Computed values

[r2SCAN meta-GGA] platinum dialuminide (space group Fm-3m), Fe substitutional on Al (Fe_{Al}): q_Bader(Fe) = 0.67 e, atomic magnetic moment of iron = 3.18 μ_B, relaxation volume ΔV_rel = -1.2 Å3, shortest Fe-Pt interatomic distance = 2.54 Å, shortest Fe-Al interatomic distance = 2.96 Å